Crystal; Case; Functional; Remark; Result
a-In-Ga-O (cation ratio In:Ga = 2:1); nearest metal to an H on metal at an O vacancy holding two H (charge 0); LAK ΔSCF on r2SCAN geometries; "not checked against measurements; a learned potential made the glass; some sites aren't minima in HSE06; some sites include a lasting rearrangement of the glass"; "average In 3d chemical shift at 7 indium sites from the mean indium binding energy in the defect-free film 0.05 eV; min. ΔBE(In 3d) (7 In sites, vs. mean In BE of the defect-free film) -0.20 eV; In 3d binding energy minus its mean over In atoms in the defect-free film, highest of 7 sites where the atom in question is In 0.42 eV; In 3d ΔBE spread (1σ over the 7 selected sites that are In) 0.24 eV; average In 3d binding energy of the 3 sites bonded to 4 O and 1 H minus the average for In in the defect-free film -0.12 eV; average In 3d binding energy of the 4 sites bonded to 5 O and 1 H minus the average for In in the defect-free film 0.17 eV"
amorphous InGaZnO_x (In/Ga/Zn molar ratio 4/1/1); "In atom (neighbours O at 2.11, 2.15, 2.25, 2.30 and 2.55 Å; H at 1.80 Å; nearest metal In at 3.15 Å; 1.8 Å from the defect) at an O vacancy holding one H (charge -1; as H on metal; the missing O was bonded to 4 In; nearest metals In at 1.9 Å, In at 1.9 Å, In at 2.2 Å, In at 2.7 Å and In at 3.9 Å)"; r2SCAN ΔSCF; "not checked against measurements; a learned potential made the glass; it may ionize in a larger cell; metals trap two of the electrons, and in HSE06 such forms are almost never as stable as charge +1; without the cell's charged background, about 0.2 eV higher per unit of positive charge"; EB(In 3d) − ⟨EB(In 3d, defect-free film)⟩ -0.08 eV